Computed values

Q: What does MACE-MPA-0 (machine-learned potential) give for Pd5CuSn2 [Pmm2]?
A: The volume is 16.1 Å³ per atom.